When Ba3W2O9 (barium tungsten oxide) [R-3c, No. 167] is calculated with WC (remark: doubtful: it includes the strain energy of another functional's geometry), the ΔEf is -2.72 eV atom⁻¹.